First-principles data

Compound  Case  Functional  Remark  Result
Ru(0001)-(2×2) with 0.25 ML of O in hcp sites  surface Ru atom (bonded to O and 9 Ru, and to 2 C of the adsorbate; 1.1 Å below the adsorbate-free surface's top heavy atom) beside intact adsorbed C2H2, surface coverage 0.99 nm⁻²  r²SCAN on r²SCAN+rVV10 geometries  -  ground-state partial charge on Ru from Bader analysis 0.36 e; Bader charge of Ru with the core hole (hole charge included) 0.02 e
O-covered Ir(111) (0.25 ML, fcc sites, 2×2)  Ru atom (in C7H9Ru; bonded to 5 C, and to O and 3 Ir of the surface) of the adsorbed product of the step Ru(EtCp)2 → Ru(EtCp)* + EtCp*, surface coverage 0.98 nm⁻²  r²SCAN on r²SCAN+rVV10 geometries  the product may have lower forms  ground-state partial charge on Ru from Bader analysis 0.66 e; Bader charge of Ru with the core hole (hole charge included) 0.32 e; Bader electron gain ΔN of the adsorbate in response to core ionization (overestimates the transferred charge) 1.15
bare In0.5Ga0.5As(110)  Ru atom (bonded to 4 O, and to As of the surface) of intact adsorbed RuO4, coverage 0.69 per nm²  r²SCAN on r²SCAN+rVV10 geometries  the alloy is an ordered stand-in; a bond of the surface opens; less sure, as electrons probably drifted into a level that the hole pulls down  Bader charge of Ru with the core hole (hole charge included) 1.15 e; Bader electron gain ΔN of the adsorbate in response to core ionization (overestimates the transferred charge) 0.94
amorphous As₂Se₃ with one added Ru atom  charge state q = 0, lowest-energy site per supercell, averaged over supercells  DFT-r2SCAN  a learned potential made the glass; the guest binds to a flaw of the glass in some cells  Ru Bader charge 0.33 e; total magnetization 1 μ_B